First-principles data

With HSE06, we obtain for the complex formed by a N self-interstitial and a Mn-on-Ga substitution in wurtzite GaN [P6₃mc] (charge -1, spin 2, about Cs symmetry, nucleus: Ga with 4 N at 1.92 to 1.96 Å, 3.19 Å from the atom with the most spin, mean of 2 alike) a quadrupole coupling eQVzz/h of ⁶⁹Ga of -13.6 MHz, a field-gradient asymmetry η of 0.22, a net spin on the atom (in its Voronoi cell) of 0.007 electrons, a net s spin on the atom (in its PAW sphere) of 0.002 electrons, a net p spin on the atom (in its PAW sphere) of 0.003 electrons and a net d spin on the atom (in its PAW sphere) of 0.002 electrons.